Computed values

We ran r²SCAN+SOC on p-type transport in orthorhombic Ba$_2$InGaO$_5$ in No. 74 and found that its Seebeck coefficient at 600 K and a carrier concentration of 1e+18 cm⁻³ is 594 uV/K, its Seebeck coefficient at 600 K and a carrier concentration of 1e+19 cm⁻³ is 396 uV/K, its Seebeck coefficient at 600 K and a carrier concentration of 1e+20 cm⁻³ is 198 uV/K and its Seebeck coefficient at 600 K and a carrier concentration of 1e+21 cm⁻³ is 40 uV/K.